amorphous InGaZnO4 of low density (5.24 g/cm³), Zn atom (with a share of the trapped electrons; neighbours O at 1.92, 1.94 and 2.02 Å; nearest metal In at 2.64 Å; 1.94 Å from the defect) at an O vacancy holding one H (charge -1; as H on metal; the missing O was bonded to 1 In, 1 Ga and 1 Zn; nearest metals In at 1.5 Å, Ga at 1.7 Å, Zn at 1.9 Å, Zn at 3.4 Å and Zn at 3.4 Å) by LAK ΔSCF on r²SCAN geometries (remark: not checked against measurements; a learned potential made the glass; metals trap two of the electrons, and in HSE06 such forms are almost never as stable as charge +1; without the cell's charged background, about 0.2 eV higher per unit of positive charge) → ΔBE(Zn 2p) relative to the Zn mean in the defect-free film -0.26 eV
Ga-Zn-O in the amorphous phase (Ga:Zn at. ratio 1:5), Zn atom (neighbours O at 1.87, 1.91 and 1.97 Å; nearest metal Ga at 2.88 Å; 2.3 Å from the defect) at an O vacancy (charge +2; the missing O was bonded to 1 Ga and 3 Zn; nearest metals Zn at 2.1 Å, Zn at 2.2 Å, Zn at 2.3 Å, Ga at 2.4 Å and Zn at 3.5 Å) by LAK ΔSCF on r²SCAN geometries (remark: not checked against measurements; a learned potential made the glass; includes a lasting rearrangement of the glass; without the cell's charged background, about 0.2 eV higher per unit of positive charge) → ΔBE(Zn 2p) relative to the Zn mean in the defect-free film 1.14 eV